Simulation summary

Formula, Case, Functional, Remark, Result
"GaN:Ca,Hf (16.7 and 16.7 cat%, respectively), layered hexagonal structure with the layers fixed flat", "film constrained in plane to the (0001) net of the wurtzite phase, equibiaxial strain 0%, alloy modeled by one Ga32Ca8Hf8N48 SQS", r2SCAN, not checked against measurements, energy relative to the wurtzite film 334.0 meV per formula unit
nitrogen on the oxygen site with added fluorine near the interface of a-SiO2 on a-InGaZnO4, 6.5 Å into the a-InGaZnO4 from interface 1, r2SCAN, one site in one model; one charge is only metastable; includes a wider rearrangement of the stack; an unsure charge correction; the same calculation in HSE06 missed its lab check, transition level above valence band of amorphous InGaZnO4 (+5/+4) -2.34 eV
"amorphous multicomponent oxide with In, Ga and Zn cations in a mole ratio of 1:2:1", "O atom (bonded to 2 In, 1 Ga and 1 Zn at 1.95 to 2.31 Å), melt-quench model no. 5, without defects", r2SCAN, such values missed their lab check; a learned potential made the glass, quadrupole coupling C_Q of ¹⁷O 2.18 MHz; field-gradient asymmetry η 0.86
V_Ga near the interface of Si3N4 on polar Al0.25Ga0.75N surfaces, "at 5.8 Å into Al0.25Ga0.75N off interface 1, the Al0.25Ga0.75N (0001) metal-polar face bordering Si3N4, with bonds to 4 N", HSE06, one site in one model; a metastable level; the defect moves or rebonds away from this site; a broken-symmetry spin state; this method missed its lab check; includes rebonding, vertical level above valence band of Al0.25Ga0.75N (charge +2 to +1) 3.00 eV; relaxation energy after the vertical transition (charge +2 to +1) 1.52 eV; mass-weighted displacement ΔQ between the charge states (+2/+1) 11.0 amu^½ Å
"InGaZnO4 (amorphous, quench rate = 3 K/ps)", "O atom (bonded to 2 In and 1 Ga; 2.50 Å from the defect) at an O vacancy holding one H (charge -1; as H on metal; the missing O was bonded to 2 In and 2 Zn; nearest metals In at 1.7 Å, Zn at 1.9 Å, In at 2.1 Å, Zn at 2.4 Å and Ga at 3.4 Å)", HSE06 on r2SCAN geometries, "such values missed their lab check; a learned potential made the glass; it may ionize in a larger cell; metals trap two of the electrons, and in HSE06 such forms are almost never as stable as charge +1", quadrupole coupling C_Q of ¹⁷O 5.66 MHz
"SiO2(101) (α-cristobalite, single SiOH: 4.9 nm⁻²)", "surface O atom (bonded to Si, and to V of the adsorbate; 0.4 Å below the adsorbate-free surface's top heavy atom) beside the adsorbed product of the step O-VO(OiPr)2* + H2O → O-VO(OH)(OiPr)* + iPrOH (earlier: VO(OiPr)3 binds at O-H and loses OiPr as iPrOH), coverage 0.61 × 10¹⁴ cm⁻²", r2SCAN+rVV10, the product may have lower forms, bond length O-Si 1.62 Å; bond length O-V (to the adsorbate) 1.78 Å
single Cu atom adsorbed on the Pt(111) surface at 1/4 ML N coverage, -, transition-state theory on r2SCAN+rVV10, not checked against measurements; the program warned about an electronic state; the added element's arrangement is assumed, rate per path of hopping in the easiest direction (25 °C) 1e+07 s⁻¹; rate per path of hopping in the easiest direction (100 °C) 1.3e+08 s⁻¹; rate per path of hopping in the easiest direction (250 °C) 2.2e+09 s⁻¹; rate per path of hopping in the easiest direction (400 °C) 1.1e+10 s⁻¹
Rh at the Σ13 (431)[-111] STGB in bcc Mo, "Mo substitutional site, 2.9 Å off the boundary plane, 1 solute/1.01 nm²", r2SCAN, this method missed its lab check, segregation energy from a substitutional site in bulk Mo (negative if bound) -0.24 eV
Ge, "substitutional iron impurity, at the measured lattice, charge -2, spin 2, about D2d symmetry, nucleus: Ge with 4 Ge at 2.44 to 2.45 Å, 7.99 Å from the atom with the most spin, mean of 4 alike", DD-PBE0 on HSE06 geometries, the isotropic part lacks core polarization, isotropic ⁷³Ge hyperfine coupling a -1.11 MHz; axial ⁷³Ge hyperfine coupling b (A∥ = a + 2b) -0.05 MHz
fourth transition state in the aqueous cleavage of the Si-N bond of SiF3-N(SiH3)2 (a cluster model of silicon nitride) by OH⁻, "6 further explicit waters, etchant at 1 mol/L, associative path; at this point: Si-N breaks", B3LYP-D4/C-PCM, -, Si-N distance (bond to the leaving group) 2.508 Å; magnitude of the imaginary frequency 82 cm-1
first transition state in the aqueous cleavage of the Si-O bond of Si(CH2OH)(OH)2-OSiH3 (a cluster model of a low-k film or a silane's monolayer) by H3PO4, "3 further explicit waters, etchant at 1 mol/L, associative path; at this point: Si-O forms", ωB97M-V/SMD//B3LYP-D4, -, Si-O Wiberg bond order (bond to the leaving group) 0.61; intrinsic atomic orbital charge on the central Si 1.76 e; intrinsic atomic orbital charge on the leaving O -1.03 e; Si-O Wiberg bond order (forming bond) 0.30
"bare θ-TaN(0001), ending in Ta", "C atom (in C6MoO6; bonded to O and Mo, and to 3 Ta of the surface; one of 4 alike) of reacted Mo(CO)6 (split into C5MoO5 (on Ta) and CO (on Ta)), coverage 1.12 × 10¹⁴ cm⁻²", r2SCAN ΔSCF on r2SCAN+rVV10 geometries, "its lab check passed, but had no case like this; the surface is metastable, as it has a lower form; other products may be lower", "core-level C 1s binding energy (from the Fermi level, calibrated to one measured line) 284.43 eV"